## a-InGaZnO<sub>4</sub> at a low density of 5.24 g/cm³, Zn atom (bonded to 4 O; 3.27 Å from the defect) at interstitial H (charge -1; as H on metal; nearest metals Zn at 1.6 Å, Zn at 1.8 Å, Zn at 3.3 Å, Ga at 3.4 Å and Ga at 3.7 Å)
r²SCAN results
remark: such values missed their lab check; a learned potential made the glass; usually not the lowest form at this charge
⁶⁷Zn quadrupolar coupling constant C_Q: 32.0 MHz
η (EFG): 0.30